r2SCAN+rVV10 gives the (301) surface of YRhO3 [Pnma] (remark: may be polar) a surface energy of 2.21 J/m2.